Simulation summary

We ran HSE06 ΔSCF on r²SCAN geometries on an O atom (neighbours Ga at 1.79 Å (which has 4 O), Ga at 1.91 Å (5 O), Ga at 2.01 Å (4 O); 2.52 Å from the defect) at interstitial H (charge -1; as H on metal; nearest metals Ga at 1.6 Å, Ga at 2.3 Å, Ga at 2.6 Å, Ga at 3.0 Å and Ga at 3.2 Å) in amorphous gallium zinc oxide with an atomic Ga:Zn ratio of 5:1 (remark: not checked against measurements; a learned potential made the glass; usually not the lowest form at this charge; without the cell's charged background, about 0.2 eV higher per unit of positive charge) and found that its O 1s core-level binding energy shift relative to the O average in the defect-free film is -0.46 eV.
We ran r²SCAN on the Ca–F complex (Ca_{Ga}–Fᵢ) in GaN (charge -2) and found that its Bader charge on a single Ga atom at 3.6 Å from the defect centre is 1.62 e, its Bader charge on a single N atom at 3.6 Å from the defect centre is -1.63 e and its Bader charge on a single Ga atom at 4.1 Å from the defect centre is 1.60 e.
We ran HSE06 on the N–vacancy complex (N_{O}–Va_{O}) in MgO (charge 0, spin 1/2, about C2v symmetry, nucleus: N with 6 Mg at 2.04 to 2.09 Å, part of the defect, 4.74 Å from the atom with the most spin) and found that its ¹⁴N A-tensor eigenvalue of smallest magnitude is 5.31 MHz, its ¹⁴N A-tensor eigenvalue of intermediate magnitude is 5.33 MHz, its largest-magnitude principal value of the ¹⁴N hyperfine tensor is 13.6 MHz and its part of the ¹⁴N hyperfine constant a_iso due to core-electron spin polarization is -2.61 MHz.
When a surface W atom (bonded to H and 10 W, and to C of the adsorbate; level with the adsorbate-free surface's top heavy atom) beside the adsorbed product of the step Cu(acac)2 → Cu(acac)* + acac* on adsorbate-free W (110) facet (coverage 0.88 per nm²) is calculated with r²SCAN on r²SCAN+rVV10 geometries (remark: the product may have lower forms), the ground-state partial charge on W from Bader analysis is 0.13 e and the q_Bader(W) with the core hole (hole charge included) is -0.46 e.
When La substituting for Hf at the (-111) twin boundary in monoclinic HfO2 (substituting for Hf 1.0 Å from the boundary plane, charge -1, one solute atom per 1.32 nm²) is calculated with r²SCAN (remark: not checked against measurements; no finite-size charge correction; the two grains differ in potential), the bulk-to-segregation-site energy difference for the solute, substitutional in bulk HfO₂ as reference (negative = exothermic segregation) is -1.26 eV.
We ran harmonic transition-state theory on r²SCAN+rVV10//rev-vdW-DF2 on the reaction SiBr3I* → SiBr2I* + Br* on Si-terminated HfSi(210) (axes b < c < a) (remark: the same calculation in rev-vdW-DF2 missed its lab check on barriers; an adsorbate has partly split; a pose with a barely broken bond is lower; a lower path, on which other bonds change too, may exist; the barrier may be too low, as DFT didn't follow the whole path; it probably has a faster way to split) and found that its log₁₀ of the forward rate constant kf (s⁻¹) at 200 °C is 9.9, its log₁₀ of the forward rate constant kf (s⁻¹) at 300 °C is 10.2 and its log₁₀ of the forward rate constant kf (s⁻¹) at 400 °C is 10.4.
When surface decomposition of AlH₂I* to AlH₂* + I* on the Al termination of NiAl(100) is calculated with r²SCAN+rVV10//rev-vdW-DF2 (remark: the same calculation in rev-vdW-DF2 missed its lab check), the activation energy from the adsorbed reactant is 0.12 eV and the Ea,app (from the gas-phase reactant) is -3.05 eV.
When the band of the O-H stretch of hydrogen-bonded OH bonded to Si (the 3rd highest in wavenumber of 3 such; one mode per cell) at the reacting site after the step O-H* + SiMe3(NC4H8) → O-SiMe2(NC4H8)* + CH4 on amorphous SiO₂ with 4.1 OH/nm² (1.5 nm² cell) is calculated with rev-vdW-DF2 (remark: one small patch, and a learned potential made the glass; the product may have lower forms), the bond length averaged over the stretching bonds is 1.071 angstrom.
When AsIn (F4̄3m, cubic) (under a constant hydrostatic pressure of 4 GPa, in tension along [100], other stresses relaxed, stress and strain counted from the hydrostatic state) is calculated with r²SCAN (remark: past the first instability in r2SCAN), the minimum In–As distance at maximum stress among atoms that are neighbors in the unstrained crystal is 2.74 angstrom and the d_max(In–As) at peak stress over pairs that are neighbors at zero strain is 2.74 angstrom.
When the band of the up-and-down vibration of H bonded to three Rh (one mode per cell) at the reacting site before the step Me* + H* → CH4 (earlier: CH4 dissociates at a bond to H) on bare Rh(111) (1.0 nm² cell) is calculated with r²SCAN+rVV10 (remark: not checked against measurements), the IIR per cell (E ⊥ surface) is 0.1 km/mol.
When an O atom (bonded to 3 Ga at 1.80 to 1.96 Å) in Ga₂O₃ (amorphous) (defect-free, quenched sample 8) is calculated with r²SCAN with semicore states (remark: such values missed their lab check; a learned potential made the glass), the C_Q(¹⁷O) is 5.24 MHz.
We ran r²SCAN on (001) cleavage of Ni₂Si (Pnma, orthorhombic) (Co2Si-type structure, axes b < a < c, cut between atomic planes 0.63 Å apart, with Ni outermost on both sides) and found that its traction at a rigid opening displacement of 0.15 Å is 18.6 GPa, its traction at a rigid opening displacement of 0.3 Å is 27.8 GPa, its traction at a rigid opening displacement of 0.45 Å is 30.9 GPa, its traction at a rigid opening displacement of 0.5 Å is 31.1 GPa, its traction at a rigid opening displacement of 0.6 Å is 30.6 GPa and its traction at a rigid opening displacement of 0.8 Å is 28.7 GPa.